We ran r²SCAN on cubic actinium titanium oxide (AcTiO3) (Pm-3m) and found that its average volume per atom is 13 Å3/atom. We ran r²SCAN on trigonal Sc2Zr2B5C (P-3m1) and found that its formation energy per atom is -0.9 eV/atom. When MoP2O7 (P21) is calculated with r²SCAN, the magnetic moment is 0.2 μB/atom. We ran GGA-PBEsol on orthorhombic strontium vanadium technetium boride (SrVTcB6) (Imm2) and found that its αK_T (PBEsol, 300 K) is 3.91 MPa/K. We ran r²SCAN+U fit to orders, Monte Carlo on trigonal manganese vanadium oxide (MnV5O6) (P-3m1) (transition: Curie) and found that its Curie temperature from energy mapping is 432 K. We ran r²SCAN+rVV10 on trigonal Ca(IO3)2 (P-3) and found that its formation energy per atom is -1.1 eV/atom. Experimentally, Ca(IO3)2 (lautarite, P21/c) has a formation enthalpy of -1003 kJ/mol (298.15 K). When Tm2Ag5In (I41/amd) (no spin) is calculated with GGA-PBE, the ρ_calc is 9.98 g/cm³ and the total density of states (TDOS) at EF is 0.48 per eV per atom. When tetragonal potassium sodium cobalt oxide (KNaCoO3) (I4mm) is calculated with r²SCAN+U, the ρ_calc is 3.43 g/cm³. We ran an independent-particle absorption spectrum (r²SCAN, shifted to HSE06's gap) on trigonal CaCO3 (P3221) (gap: HSE06, wavelength: 589, thickness: 500) and found that its Abbe number Vd is 66.9. When orthorhombic samarium gallium oxide (SmGaO3) (Pnma) is calculated with GGA-PBE (remark: 4f moments left out), the magnetic moment is 0.0 μB/atom. When hexagonal Ce(CO3)F (P-62m) is calculated with r²SCAN, the maximum magnetic moment on an individual atom is 0.94 μB, the μ0M is 0.16 T and the energy advantage of parallel spin alignment over the best alternative arrangement is 0.0 meV per magnetic atom. We ran r²SCAN on rhombohedral Na7Mn2Cl8F3 (R-3m) and found that its calculated smallest valence-to-conduction band separation at the same k-point is 3.62 eV. When tetragonal titanium tantalum vanadium oxide (TiTaVO6) (P42nm) is calculated with GGA-PBE, the average volume per atom is 11 Å3/atom. We ran DD-r²SCANH on rhombohedral Li7N2Cl (R-3m) and found that its DD-r2SCANH minimum direct gap minus fundamental gap is 0.09 eV. When orthorhombic manganese carbide (Mn2C) (Pbcn) is calculated with r²SCAN, the ρ_calc is 6.43 g/cm³, the energy above the convex hull of competing phases is 25 meV atom⁻¹, the cohesion energy is 4.74 eV/atom and the total density of states (TDOS) at EF is 0.52 per eV per atom. We ran r²SCAN on trigonal Sc2O2Se (P-3m1) and found that its ρ_calc is 4.66 g/cm³ and its energy above the convex hull of competing phases is 11 meV atom⁻¹.